First-principles data

Within r²SCAN+rVV10, a-Si$_{0.62}$B$_{0.32}$Zr$_{0.06}$O$_{0.616}$N$_{0.816}$ (remark: a learned potential made the glass) is found to have a material density of 2.790 g/cm³, a modulus of elasticity in tension of 149 GPa, an average cation CN of 3.77, an average bond length d$_{avg}$ of 1.670 Å and an energy of formation from the elements of -1.75 eV/atom.
amorphous Hf60Lu40 oxide was studied in r²SCAN+rVV10 (remark: a learned potential made the glass), where its material density equals 9.440 g/cm³, its modulus of elasticity in tension equals 139 GPa, its average cation CN equals 6.36, its average bond length d$_{avg}$ equals 2.165 Å and its energy of formation from the elements equals -3.76 eV/atom.
a-(SiO$_{2}$)$_{0.784}$(Al$_{2}$O$_{3}$)$_{0.136}$(CaO)$_{0.08}$ was studied in r²SCAN+rVV10 (remark: a learned potential made the glass), where its material density equals 2.496 g/cm³, its modulus of elasticity in tension equals 77.2 GPa, its average cation CN equals 4.19, its average bond length d$_{avg}$ equals 1.744 Å and its energy of formation from the elements equals -3.04 eV/atom.
Within r²SCAN+rVV10, a-(SiO$_{2}$)$_{0.551}$(B$_{2}$O$_{3}$)$_{0.268}$(Na$_{2}$O)$_{0.181}$ (remark: a learned potential made the glass) is found to have a material density of 2.245 g/cm³, a modulus of elasticity in tension of 45.5 GPa, an average cation CN of 4.06, an average bond length d$_{avg}$ of 1.818 Å and an energy of formation from the elements of -2.68 eV/atom.
amorphous Ti90Pb10 oxide was studied in r²SCAN+rVV10 (remark: a learned potential made the glass), where its material density equals 4.600 g/cm³, its modulus of elasticity in tension equals 116 GPa, its average cation CN equals 5.83, its average bond length d$_{avg}$ equals 2.035 Å and its energy of formation from the elements equals -3.17 eV/atom.
Within r²SCAN+rVV10, amorphous Sb35S38Te27 (remark: a learned potential made the glass) is found to have a material density of 4.877 g/cm³, a modulus of elasticity in tension of 21.9 GPa, an average bond length d$_{avg}$ of 2.642 Å and an energy of formation from the elements of -0.115 eV/atom.
Ca$_{70}$Zr$_{20}$Mg$_{10}$ metallic glass (at.%) was studied in DFT-r2SCAN (remark: a learned potential made the glass), where its material density equals 2.183 g/cm³, its mean number of nearest neighbours equals 12.3, its average bond length d$_{avg}$ equals 3.715 Å and its energy of formation from the elements equals 0.144 eV/atom.
Within DFT-r2SCAN, Zr$_{73}$Ca$_{19}$Co$_{8}$ metallic glass (at.%) (remark: a learned potential made the glass) is found to have a material density of 5.205 g/cm³, a mean number of nearest neighbours of 12.0, an average bond length d$_{avg}$ of 3.255 Å and an energy of formation from the elements of 0.168 eV/atom.
Within r²SCAN+rVV10, a-(ZnO)$_{0.59}$(GeO$_{2}$)$_{0.21}$(HfO$_{2}$)$_{0.14}$(SnO$_{2}$)$_{0.06}$ (remark: a learned potential made the glass) is found to have a material density of 6.049 g/cm³, a modulus of elasticity in tension of 97.8 GPa, an average cation CN of 4.68, an average bond length d$_{avg}$ of 1.975 Å and an energy of formation from the elements of -2.01 eV/atom.
amorphous Zr50N40Ta10 was studied in DFT-r2SCAN (remark: a learned potential made the glass), where its material density equals 7.600 g/cm³ and its energy of formation from the elements equals -1.21 eV/atom.
amorphous Sn51Si29W20 oxide was studied in r²SCAN+rVV10 (remark: a learned potential made the glass), where its material density equals 5.162 g/cm³, its modulus of elasticity in tension equals 75.9 GPa, its average cation CN equals 5.05, its average bond length d$_{avg}$ equals 1.912 Å and its energy of formation from the elements equals -2.13 eV/atom.
Within r²SCAN+rVV10, a-Al$_{0.55}$Si$_{0.45}$O$_{1.364}$N$_{0.241}$ (remark: a learned potential made the glass) is found to have a material density of 2.805 g/cm³, a modulus of elasticity in tension of 128 GPa, an average cation CN of 4.20, an average bond length d$_{avg}$ of 1.747 Å and an energy of formation from the elements of -2.75 eV/atom.
a-P$_{5}$Te$_{10}$Se$_{85}$ (at.%) was studied in r²SCAN+rVV10 (remark: a learned potential made the glass), where its material density equals 4.313 g/cm³, its modulus of elasticity in tension equals 12.8 GPa, its mean number of nearest neighbours equals 2.08, its average bond length d$_{avg}$ equals 2.397 Å and its energy of formation from the elements equals 0.0882 eV/atom.
Within r²SCAN+rVV10, amorphous Sb25Ag5Se50Te20 (remark: a learned potential made the glass) is found to have a material density of 5.442 g/cm³, a modulus of elasticity in tension of 20.9 GPa, an average bond length d$_{avg}$ of 2.678 Å and an energy of formation from the elements of -0.0739 eV/atom.
Within r²SCAN+rVV10, amorphous Al60Si40 oxynitride with 50% N (remark: a learned potential made the glass) is found to have a material density of 3.036 g/cm³, a modulus of elasticity in tension of 187 GPa, an average cation CN of 4.19, an average bond length d$_{avg}$ of 1.793 Å and an energy of formation from the elements of -2.12 eV/atom.
Within DFT-r2SCAN, amorphous Co54B28Fe18 (remark: a learned potential made the glass) is found to have a material density of 7.866 g/cm³, a mean number of nearest neighbours of 12.0, an average bond length d$_{avg}$ of 2.377 Å and an energy of formation from the elements of -0.0224 eV/atom.
Within DFT-r2SCAN, amorphous Co70P17C7B6 (remark: a learned potential made the glass) is found to have a material density of 7.768 g/cm³, a mean number of nearest neighbours of 11.1, an average bond length d$_{avg}$ of 2.399 Å and an energy of formation from the elements of -0.0187 eV/atom.
a-Ge$_{30}$P$_{10}$Se$_{60}$ (at.%) was studied in r²SCAN+rVV10 (remark: a learned potential made the glass), where its material density equals 4.089 g/cm³, its modulus of elasticity in tension equals 19.0 GPa, its mean number of nearest neighbours equals 2.70, its average bond length d$_{avg}$ equals 2.370 Å and its energy of formation from the elements equals -0.149 eV/atom.
a-SiO$_{1.854}$N$_{0.098}$ was studied in r²SCAN+rVV10 (remark: a learned potential made the glass), where its material density equals 2.289 g/cm³, its modulus of elasticity in tension equals 78.8 GPa, its average cation CN equals 4.00, its average bond length d$_{avg}$ equals 1.629 Å and its energy of formation from the elements equals -2.84 eV/atom.
Within DFT-r2SCAN, Mo$_{54}$W$_{6}$B$_{40}$ metallic glass (at.%) (remark: a learned potential made the glass) is found to have a material density of 9.306 g/cm³, an average bond length d$_{avg}$ of 2.581 Å and an energy of formation from the elements of -0.0749 eV/atom.
Co$_{58}$Fe$_{22}$Y$_{20}$ metallic glass (at.%) was studied in DFT-r2SCAN (remark: a learned potential made the glass), where its material density equals 7.121 g/cm³, its mean number of nearest neighbours equals 12.1, its average bond length d$_{avg}$ equals 2.734 Å and its energy of formation from the elements equals 0.0212 eV/atom.
Within r²SCAN+rVV10, a-Si$_{15}$As$_{21}$Te$_{64}$ (at.%) (remark: a learned potential made the glass) is found to have a material density of 4.919 g/cm³, a modulus of elasticity in tension of 17.4 GPa, a mean number of nearest neighbours of 2.55, an average bond length d$_{avg}$ of 2.603 Å and an energy of formation from the elements of 0.0674 eV/atom.
Co$_{44}$Fe$_{37}$Zr$_{19}$ metallic glass (at.%) was studied in DFT-r2SCAN (remark: a learned potential made the glass), where its material density equals 7.900 g/cm³, its mean number of nearest neighbours equals 12.5, its average bond length d$_{avg}$ equals 2.675 Å and its energy of formation from the elements equals -0.0245 eV/atom.
Within a learned potential, a-Ga$_{15}$Ge$_{34}$Si$_{11}$S$_{40}$ (at.%) is found to have a mass density ρ$_{m}$ of 3.551 g/cm³, an atomic number density of 41.88 atoms/nm³ and a mean number of nearest neighbours per atom of 3.294.